Calculated properties

compound & space group & case & theory & remark & result \\
\hline
CaAcAgTe3 & P21/m & Mg on Ac's site & r²SCAN+rVV10 with HSE06 band edges & - & transition level above valence band (0/-1) 0.04 eV; transition level below conduction band (0/-1) 1.44 eV \\
AgMg$_2$GaTe$_4$(001) & #121 & half a layer of Mg termination above 2 Te, from the bulk band edges & r²SCAN+rVV10 & - & electron affinity 4.60 eV \\
MgO & #225 & Al–F complex (AlMg–FO) & hybrid DFT (HSE06) & shallow levels aren't counted & highest stable charge 2 e; lowest stable charge 0 e \\
CaLaMg & P4/nmm & (100) surface, ending in half a plane of CaLaMg over CaLaMg & DFT (r2SCAN) & - & tensile surface stress averaged over directions 0.7 N/m \\
CaMnCl₆ & C2 & - & r²SCAN+U+rVV10 & - & volume 25.8 Å³/atom \\
GaTi$_3$N$_2$ & #194 & - & DFT (r2SCAN) & - & volume 11.8 Å³/atom \\
K$_2$ThSeS$_2$ & #12 & Nb on the Th site (NbTh) & hybrid DFT (HSE06) & - & transition level above valence band (-1/-2) 3.39 eV; transition level below conduction band (-1/-2) 0.28 eV \\
Ba$_2$ZnAs$_2$(110) & #72 & Ba termination above As, from the bulk band edges & hybrid DFT (HSE06) & - & ionization energy 2.53 eV \\
diamond cubic Si & - & P–Si complex (P$_{Si}$–Si$_{i}$) & DFT (r2SCAN) & P_Si–Si_i(0) has rearranged away from the named sites & binding energy (positive if they attract) (P_Si(+1) + Si_i(-1) → P_Si–Si_i(0)) 1.24 eV \\
InSiTe$_3$(0001) & #162 & 3 Te termination above Si, from the bulk band edges & r²SCAN+rVV10 & - & ionization energy 5.36 eV \\
Y$_2$AlGe$_3$(101) & #62 & Y termination above Y and Ge & DFT (r2SCAN) & - & surface energy 0.87 J/m2 \\
(001)-oriented CaNiP₂O₇ surface & P1̄ & outermost layer 2 O, subsurface O & r²SCAN+U & - & surface energy 0.48 J/m2 \\
IrSiS & #14 & Ir vacancy defect (VIr), in the growth that favours it most & r²SCAN with HSE06 band edges & - & formation energy with Fermi level at valence band top (charge +1) 2.68 eV; formation energy with Fermi level at valence band top (charge 0) 3.48 eV; formation energy with Fermi level at valence band top (charge -1) 4.61 eV; formation energy with Fermi level at valence band top (charge -2) 6.58 eV; formation energy with Fermi level at valence band top (charge -3) 8.86 eV \\
Cd$_x$Mg$_{1-x}$GeAs$_2$ (x = 0.5) & #122 & randomly mixed alloy & hybrid DFT (HSE06) & - & calculated band gap 1.03 eV \\
CrOF & #59 & - & hybrid DFT (HSE06) & - & calculated layer band gap 4.11 eV \\
Ca2V2O7 & P-1 & (100) surface, ending in O over O and O, from the bulk band edges & hybrid DFT (HSE06) & - & electron affinity 3.60 eV \\